Simulation summary

HSE run on MgMn2B2 (space group I4/mmm) (remark: doubtful: it relaxed to a cell whose proportions differ from the given one's by over 8%; without LO-TO splitting) finished: top optical phonon = 647 cm⁻¹
PET-OMAD-S (machine-learned potential) run on Zr2RuPt3Si4 (space group P-4m2) (remark: without LO-TO splitting) finished: top optical phonon = 464 cm⁻¹
GGA-PBEsol run on Ge2SSe, 2D sheet (remark: without LO-TO splitting) finished: top optical phonon = 312 cm⁻¹
GGA-PBEsol run on ZnBr3 (space group C2) (remark: without LO-TO splitting) finished: top optical phonon = 225 cm⁻¹
rVV10 run on C12H10N2Te2 (space group P1), at 4.5 gigapascals (remark: doubtful: the cell isn't fully relaxed; without LO-TO splitting) finished: top optical phonon = 3074 cm⁻¹
MACE-MPA-0 (machine-learned potential) run on Rh5Ni3 (space group I-4m2) (remark: without LO-TO splitting) finished: top optical phonon = 207 cm⁻¹
GGA-PBEsol run on Cr11Si5 (space group Pm-3m) (remark: doubtful; without LO-TO splitting) finished: top optical phonon = 394 cm⁻¹
HISS run on NbW4 (space group I4/m) (remark: without LO-TO splitting) finished: top optical phonon = 278 cm⁻¹
MACE-MPA-0 (machine-learned potential) run on BaMgSn2O6 (space group R3) (remark: without LO-TO splitting) finished: top optical phonon = 620 cm⁻¹
rVV10 run on MgSn2Cl6 (space group C2/m) (remark: without LO-TO splitting) finished: top optical phonon = 322 cm⁻¹
GGA-PBEsol run on B2Al2NP3 (space group P3m1) (remark: without LO-TO splitting) finished: top optical phonon = 855 cm⁻¹
LDA run on PuSi3 (space group Pm-3m) (remark: not the ground state; without LO-TO splitting) finished: top optical phonon = 303 cm⁻¹